Computed values

- Ba2 Bi5 Zn1 (space group I4mm): r2SCAN+rVV10 interband ε2 (0.5 eV) 76, interband ε2 (0.75 eV) 58, interband ε2 (1 eV) 49, interband ε2 (1.25 eV) 32, interband ε2 (1.5 eV) 23, interband ε2 (2 eV) 11
- Ir2 Mg3 Ru1 Sn3 (space group P$\bar{6}$2m): r2SCAN meta-GGA interband ε2 (0.5 eV) 43, interband ε2 (0.75 eV) 30, interband ε2 (1 eV) 31, interband ε2 (1.25 eV) 26, interband ε2 (1.5 eV) 19, interband ε2 (2 eV) 13
- Ca1 Rh3 Zr2 (space group P4/mmm): r2SCAN meta-GGA interband ε2 (0.5 eV) 67, interband ε2 (0.75 eV) 45, interband ε2 (1 eV) 34, interband ε2 (1.25 eV) 23, interband ε2 (1.5 eV) 16, interband ε2 (2 eV) 10
- B4 C1 Y2 (space group Immm): r2SCAN meta-GGA interband ε2 (3 eV) 8.3, interband ε2 (5 eV) 6.2
- Pd12 Ta1 Y3 (space group P4/mmm): r2SCAN meta-GGA interband ε2 (3 eV) 25, interband ε2 (5 eV) 9.3
- Au1 Pt1 Y1 (space group I4mm): r2SCAN meta-GGA interband ε2 (0.5 eV) 15, interband ε2 (0.75 eV) 17, interband ε2 (1 eV) 20, interband ε2 (1.25 eV) 22, interband ε2 (1.5 eV) 24, interband ε2 (2 eV) 15
- Zr6PdPt (space group I4/mmm): r2SCAN meta-GGA interband ε2 (0.5 eV) 91, interband ε2 (0.75 eV) 70, interband ε2 (1 eV) 46, interband ε2 (1.25 eV) 38, interband ε2 (1.5 eV) 39, interband ε2 (2 eV) 23
- Ni3Te4Se2 (space group C2/m): r2SCAN meta-GGA interband ε2 (0.5 eV) 70, interband ε2 (0.75 eV) 45, interband ε2 (1 eV) 38, interband ε2 (1.25 eV) 29, interband ε2 (1.5 eV) 31, interband ε2 (2 eV) 22
- Ho1 Pt1 Sn1 (space group P$\bar{6}$2m): r2SCAN meta-GGA interband ε2 (3 eV) 18, interband ε2 (5 eV) 8.3
- La1 Mg1 Sc2 (space group P4mm): r2SCAN meta-GGA interband ε2 (3 eV) 7.3, interband ε2 (5 eV) 4.8
- Ca1 Pt1 Sb1 (space group P$\bar{6}$m2): r2SCAN meta-GGA interband ε2 (3 eV) 11, interband ε2 (5 eV) 7.1
- 3R-calcium disilicide: r2SCAN meta-GGA interband ε2 (3 eV) 17, interband ε2 (5 eV) 13
- Pd1 Sn3 Y2 (space group Cm): r2SCAN meta-GGA interband ε2 (0.5 eV) 86, interband ε2 (0.75 eV) 53, interband ε2 (1 eV) 37, interband ε2 (1.25 eV) 30, interband ε2 (1.5 eV) 23, interband ε2 (2 eV) 23
- S1 Te2 Y3 (space group P$\bar{3}$m1): r2SCAN+rVV10 interband ε2 (3 eV) 3.3, interband ε2 (5 eV) 7.5
- Ag3 Cd1 Na2 (space group R$\bar{3}$m): r2SCAN meta-GGA interband ε2 (3 eV) 2.5, interband ε2 (5 eV) 2.2
- Al3 Sr3 Zn8 (space group Immm): r2SCAN meta-GGA interband ε2 (3 eV) 10, interband ε2 (5 eV) 4.1